First-principles data

NbTi3Si4 [Pmmm]
functional: SevenNet-l3i5 (machine-learned potential)
remark: without LO-TO splitting
highest Γ-point phonon frequency: 348 1/cm

stannite copper cadmium germanium selenide, -2.4% equibiaxial strain in (001)
functional: PET-OMAD-S (machine-learned potential)
volume: 22.2 Å3/atom